First-principles data

Formula; Space group; Theory; net magnetization [μB per atom]
Li2CuSiO4; #15; DFT-r2SCAN; 0.0
BaTa4O11; P6322; r2SCANh; 0.0